DFT results

compound & space group & functional & remark & mixing energy relative to Mn$_3$CuN and Mn$_3$CuC in the Pm$\bar{3}$m structure [meV per atom] \\
\hline
Mn9Cu3C2N & P-3m1 & DFT (PBE) & doubtful: it includes the strain energy of another functional's geometry & -4.846 \\